Computed values

MgLiP [#129] by DFT (LDA) → energy of formation -0.7 eV/atom
Nb2Ti4Ta3 [#164] by DFT-r2SCAN (remark: doubtful: it includes the strain energy of another functional's geometry) → energy of formation 0.1 eV/atom